Simulation summary

gas-phase reaction GeMe3(SiH3) → GeMe2(SiH3) + Me / r2SCAN-D4//PBE0-D3(BJ) / BDE at 298 K 297.1 kJ/mol
the gas-phase reaction SeMe(OtBu) → SeMe + OtBu / ωB97M(2)//PBE0-D3(BJ) (remark: not checked against measurements) / BDE at 298 K 234.5 kJ/mol
gas-phase reaction TaCl3(NMe2)2 → TaCl3(NMe2) + NMe2 / CCSD(T)//PBE0-D3(BJ) (remark: not checked against measurements) / BDE at 298 K 307.9 kJ/mol
gas-phase reaction Li(NH2) → Li + NH2 / ωB97M(2)//PBE0-D3(BJ) (remark: not checked against measurements) / BDE at 298 K 301.6 kJ/mol
gas-phase reaction Si(NMe2) → Si + NMe2 / r2SCAN-D4//PBE0-D3(BJ) (remark: not checked against measurements) / BDE at 298 K 372.3 kJ/mol
gas-phase reaction BiMe2 → BiMe + Me / CCSD(T)//PBE0-D3(BJ) (remark: not checked against measurements) / BDE at 298 K 164.4 kJ/mol
gas-phase reaction W(NtBu)2(OtBu)2 → W(NtBu)2(OtBu) + OtBu / PBE0-D3(BJ) (remark: not checked against measurements) / BDE at 298 K 424.0 kJ/mol / ΔS_rxn at 298 K and 1 bar 227 J/(mol K)
gas-phase reaction TaF4(NMe2) → TaF3(NMe2) + F / PBE0-D3(BJ) / BDE at 298 K 570.2 kJ/mol / ΔS_rxn at 298 K and 1 bar 144 J/(mol K)
the gas-phase reaction ZrEt → Zr + Et / ωB97M(2)//PBE0-D3(BJ) (remark: not checked against measurements; a ground state's spin is unsure; spin-orbit coupling is treated only roughly) / BDE at 298 K 225.3 kJ/mol
gas-phase reaction AlH2(iPr) → AlH2 + iPr / ωB97M(2)//PBE0-D3(BJ) (remark: not checked against measurements) / BDE at 298 K 304.6 kJ/mol
gas-phase reaction ZnH(OiPr) → ZnH + OiPr / CCSD(T)//PBE0-D3(BJ) (remark: not checked against measurements) / BDE at 298 K 396.4 kJ/mol
gas-phase reaction Zr(NMe2)3(OH) → Zr(NMe2)2(OH) + NMe2 / ωB97M-V//PBE0-D3(BJ) (remark: not checked against measurements) / BDE at 298 K 365.3 kJ/mol / Gibbs energy change on reaction at 298 K and 1 bar 315 kJ/mol / Gibbs energy change on reaction at 500 K and 1 bar 279 kJ/mol / Gibbs energy change on reaction at 700 K and 1 bar 243 kJ/mol
gas-phase reaction TiCp2Cl2 → TiCpCl2 + Cp / PBE0-D3(BJ) (remark: not checked against measurements) / BDE at 298 K 222.1 kJ/mol / ΔS_rxn at 298 K and 1 bar 230 J/(mol K)
the gas-phase reaction NBr → N + Br / CCSD(T)//PBE0-D3(BJ) (remark: not checked against measurements) / BDE at 298 K 195.5 kJ/mol
gas-phase reaction Cu(NEtMe) → Cu + NEtMe / ωB97M(2)//PBE0-D3(BJ) (remark: not checked against measurements) / BDE at 298 K 204.2 kJ/mol
the gas-phase reaction SiH3(NiPr2) → SiH2(NiPr2) + H / ωB97M-V//PBE0-D3(BJ) / BDE at 298 K 374.4 kJ/mol / Gibbs energy change on reaction at 298 K and 1 bar 340 kJ/mol / Gibbs energy change on reaction at 500 K and 1 bar 316 kJ/mol / Gibbs energy change on reaction at 700 K and 1 bar 291 kJ/mol
gas-phase reaction Ti(iPr)Cl3 → TiCl3 + iPr / r2SCAN-D4//PBE0-D3(BJ) / BDE at 298 K 199.7 kJ/mol
gas-phase reaction SiF3(OH) → SiF2(OH) + F / r2SCAN-D4//PBE0-D3(BJ) / BDE at 298 K 664.6 kJ/mol
the gas-phase reaction ZnH(OtBu) → Zn(OtBu) + H / ωB97M-V//PBE0-D3(BJ) / BDE at 298 K 343.1 kJ/mol / Gibbs energy change on reaction at 298 K and 1 bar 309 kJ/mol / Gibbs energy change on reaction at 500 K and 1 bar 286 kJ/mol / Gibbs energy change on reaction at 700 K and 1 bar 262 kJ/mol
gas-phase reaction AlMeCl2 → AlMeCl + Cl / r2SCAN-D4//PBE0-D3(BJ) (remark: not checked against measurements) / BDE at 298 K 488.6 kJ/mol
the gas-phase reaction ZnMe2 → ZnMe + Me / CCSD(T)//PBE0-D3(BJ) (remark: the same calculation in ωB97M-V missed its lab check) / BDE at 298 K 319.9 kJ/mol
gas-phase reaction InCl3(py) → InCl3 + pyridine, py: pyridine / r2SCAN-D4//PBE0-D3(BJ) (remark: this method missed its lab check) / BDE at 298 K 135.6 kJ/mol
the gas-phase reaction TaF4(NCO) → TaF4 + NCO / PBE0-D3(BJ) (remark: not checked against measurements) / BDE at 298 K 435.4 kJ/mol / ΔS_rxn at 298 K and 1 bar 166 J/(mol K)
gas-phase reaction IrCp(CO)(PH3) → IrCp(CO) + PH3 / PBE0-D3(BJ) (remark: not checked against measurements; a ground state's spin is unsure) / BDE at 298 K 248.0 kJ/mol / ΔS_rxn at 298 K and 1 bar 167 J/(mol K)
gas-phase reaction SbHMe2 → SbMe2 + H / r2SCAN-D4//PBE0-D3(BJ) / BDE at 298 K 270.6 kJ/mol
the gas-phase reaction GeBr3 → GeBr2 + Br / ωB97M(2)//PBE0-D3(BJ) / BDE at 298 K 139.4 kJ/mol
gas-phase reaction La(acac)3 → La(acac)2 + acac, acac: acetylacetonato / PBE0-D3(BJ) (remark: not checked against measurements) / BDE at 298 K 466.5 kJ/mol / ΔS_rxn at 298 K and 1 bar 199 J/(mol K)
gas-phase reaction Si(OMe)3(OEt) → Si(OMe)3 + OEt / ωB97M(2)//PBE0-D3(BJ) (remark: not checked against measurements) / BDE at 298 K 521.4 kJ/mol
gas-phase reaction ScPh3 → ScPh2 + Ph / ωB97M(2)//PBE0-D3(BJ) (remark: not checked against measurements) / BDE at 298 K 352.4 kJ/mol
gas-phase reaction BCl3(AsH3) → BCl3 + AsH3 / ωB97M-V//PBE0-D3(BJ) (remark: this method missed its lab check) / BDE at 298 K -7.2 kJ/mol / Gibbs energy change on reaction at 298 K and 1 bar -50 kJ/mol / Gibbs energy change on reaction at 500 K and 1 bar -79 kJ/mol / Gibbs energy change on reaction at 700 K and 1 bar -107 kJ/mol
gas-phase reaction BMe2(iPr) → BMe2 + iPr / ωB97M-V//PBE0-D3(BJ) (remark: not checked against measurements) / BDE at 298 K 405.8 kJ/mol / Gibbs energy change on reaction at 298 K and 1 bar 349 kJ/mol / Gibbs energy change on reaction at 500 K and 1 bar 309 kJ/mol / Gibbs energy change on reaction at 700 K and 1 bar 270 kJ/mol
the gas-phase reaction La(dmae)3 → La(dmae)2 + dmae, dmae: 2-dimethylaminoethoxo / r2SCAN-D4//PBE0-D3(BJ) (remark: not checked against measurements; the functionals disagree widely) / BDE at 298 K 469.4 kJ/mol